First-principles data

When the Hg_Ga defect (9-fold site) in Ga₄Pt₆Sr [#187] (1 in every 12 substituted) is calculated with r²SCAN, the ΔE_sub is 2.56 eV.

We ran OFR2 on the W_Zr defect in Fe₃VZr₂ [#166] (1 in every 8 substituted) (remark: doubtful) and found that its density of states within about 0.4 eV of the Fermi energy is 0.990 states/eV per atom, its spin polarization near EF is 1.38 %, its total spin moment per cell is 15.14 μ_B and its highest spin magnetic moment among all atomic sites is 1.844 μ_B.